Computed values

La$_{2}$O (P4/mmm) was studied in r²SCAN (remark: metallic, and in good metals electrons carry most of the heat), where its electronic thermal conductivity by Wiedemann Franz at 300 K equals 13.00 W/(m K), its Debye mean of the sound speeds equals 2.26 km/s, its highest sound speed in any direction equals 4.20 km/s, its lowest sound speed in any direction equals 1.77 km/s, its acoustic impedance of a polycrystal equals 28.2 MRayl and its least lattice thermal conductivity at 300 K by Cahill's model equals 0.53 W/(m K). SnGaO$_{2}$ (R$\bar{3}$m) was studied in r²SCAN (remark: metallic, and in good metals electrons carry most of the heat), where its electronic thermal conductivity by Wiedemann Franz at 300 K equals 94.00 W/(m K), its Debye mean of the sound speeds equals 3.22 km/s, its highest sound speed in any direction equals 7.35 km/s, its lowest sound speed in any direction equals 2.15 km/s, its acoustic impedance of a polycrystal equals 39.6 MRayl and its least lattice thermal conductivity at 300 K by Cahill's model equals 1.01 W/(m K). hexagonal pentatitanium trisilicide was studied in r²SCAN (remark: metallic, and in good metals electrons carry most of the heat), where its electronic thermal conductivity by Wiedemann Franz at 300 K equals 16.00 W/(m K), its Debye mean of the sound speeds equals 5.35 km/s, its highest sound speed in any direction equals 8.29 km/s, its lowest sound speed in any direction equals 4.59 km/s, its acoustic impedance of a polycrystal equals 35.3 MRayl and its least lattice thermal conductivity at 300 K by Cahill's model equals 1.25 W/(m K). ZnHf$_{3}$O (Cmcm) was studied in r²SCAN (remark: metallic, and in good metals electrons carry most of the heat), where its electronic thermal conductivity by Wiedemann Franz at 300 K equals 16.00 W/(m K), its Debye mean of the sound speeds equals 2.91 km/s, its highest sound speed in any direction equals 5.13 km/s, its lowest sound speed in any direction equals 2.21 km/s, its acoustic impedance of a polycrystal equals 59.5 MRayl and its least lattice thermal conductivity at 300 K by Cahill's model equals 0.80 W/(m K).